Simulation summary

[hybrid DFT (HSE06)] V_O + H near the interface of a-Al2O3 on a-In3GaZn2O8, 1.3 Å into the a-In3GaZn2O8 from interface 1 (remark: one site in one model; shallow levels aren't counted; the passivant doesn't stay bonded at the defect; includes a wider rearrangement of the stack): only stable charge state within the gap of amorphous In3GaZn2O8 = 3 e